DFT results

a-InGaZnO4 (low density, 4.75 g/cc), O atom (bonded to 1 In and 2 Ga; 3.22 Å from the defect) at an O vacancy (charge +2; the missing O was bonded to 2 In and 1 Ga; nearest metals In at 1.9 Å, In at 2.5 Å, Ga at 2.7 Å, Ga at 3.4 Å and In at 3.8 Å) / r2SCAN meta-GGA (remark: such values missed their lab check; a learned potential made the glass) / ¹⁷O quadrupolar coupling constant C_Q 5.33 MHz / EFG tensor asymmetry 0.53
amorphous In-Zn oxide (In:Zn = 1:5), O atom (bonded to 3 In and 1 Zn; 3.17 Å from the defect) at an O vacancy (charge 0; the missing O was bonded to 3 In and 2 Zn; nearest metals In at 1.5 Å, Zn at 2.2 Å, Zn at 2.3 Å, In at 2.6 Å and In at 2.6 Å) / r2SCAN meta-GGA (remark: such values missed their lab check; a learned potential made the glass) / ¹⁷O quadrupolar coupling constant C_Q 2.55 MHz / EFG tensor asymmetry 0.58
amorphous In-Ga-Zn oxide (In:Ga:Zn = 1:1:2), O atom (bonded to 1 In, 1 Ga and 2 Zn; 2.43 Å from the defect) at an O vacancy (charge +2; the missing O was bonded to 2 In and 2 Zn; nearest metals In at 2.0 Å, Zn at 2.4 Å, In at 2.5 Å, Zn at 3.2 Å and Zn at 3.3 Å) / r2SCAN meta-GGA (remark: such values missed their lab check; a learned potential made the glass; includes a lasting rearrangement of the glass) / ¹⁷O quadrupolar coupling constant C_Q -2.95 MHz / EFG tensor asymmetry 0.67
amorphous multicomponent oxide with In, Ga and Zn cations in a mole ratio of 5:1:3, O atom (bonded to 3 In; 3.70 Å from the defect) at an O vacancy holding one H (charge -1; as H on metal; the missing O was bonded to 2 In, 1 Ga and 1 Zn; nearest metals Ga at 2.0 Å, In at 2.2 Å, In at 2.2 Å, Zn at 2.3 Å and In at 3.4 Å) / LAK on r²SCAN geometries (remark: such values missed their lab check; a learned potential made the glass; it may ionize in a larger cell; metals trap two of the electrons, and in HSE06 such forms are almost never as stable as charge +1) / ¹⁷O quadrupolar coupling constant C_Q -3.56 MHz
amorphous Ga2O3 (a-Ga2O3), O atom (neighbours Ga at 1.89 Å (which has 5 O), Ga at 1.90 Å (4 O), Ga at 1.93 Å (4 O); 3.84 Å from the defect) at an O vacancy (charge +2; the missing O was bonded to 3 Ga; nearest metals Ga at 1.7 Å, Ga at 2.0 Å, Ga at 2.0 Å, Ga at 3.0 Å and Ga at 3.5 Å) / LAK on r²SCAN geometries (remark: such values missed their lab check; a learned potential made the glass; includes a lasting rearrangement of the glass) / ¹⁷O quadrupolar coupling constant C_Q 6.54 MHz / EFG tensor asymmetry 0.24
amorphous multicomponent oxide with In, Ga and Zn cations in a mole ratio of 10:1:1, O atom (bonded to 3 In; 3.78 Å from the defect) at an O vacancy holding one H (charge -1; as H on metal; the missing O was bonded to 4 In; nearest metals In at 2.2 Å, In at 2.2 Å, In at 2.2 Å, In at 2.3 Å and In at 3.6 Å) / r2SCAN meta-GGA (remark: such values missed their lab check; a learned potential made the glass; it may ionize in a larger cell; metals trap two of the electrons, and in HSE06 such forms are almost never as stable as charge +1) / ¹⁷O quadrupolar coupling constant C_Q 4.30 MHz / EFG tensor asymmetry 0.18
indium gallium oxide (amorphous, 3 In per 1 Ga), O atom (bonded to 2 In and 1 Ga; 3.21 Å from the defect) at an O vacancy (charge +2; the missing O was bonded to 2 In and 1 Ga; nearest metals In at 2.1 Å, Ga at 2.4 Å, In at 2.8 Å, In at 3.1 Å and In at 3.5 Å) / r2SCAN meta-GGA (remark: such values missed their lab check; a learned potential made the glass; includes a lasting rearrangement of the glass) / ¹⁷O quadrupolar coupling constant C_Q 5.73 MHz / EFG tensor asymmetry 0.18
gallium zinc oxide (amorphous, 1 Ga per 5 Zn), O atom (bonded to 4 Zn; 3.16 Å from the defect) at an O vacancy (charge +2; the missing O was bonded to 1 Ga and 2 Zn; nearest metals Zn at 2.3 Å, Zn at 2.6 Å, Zn at 2.7 Å, Zn at 2.7 Å and Ga at 3.1 Å) / LAK on r²SCAN geometries (remark: such values missed their lab check; a learned potential made the glass; includes a lasting rearrangement of the glass) / ¹⁷O quadrupolar coupling constant C_Q -2.42 MHz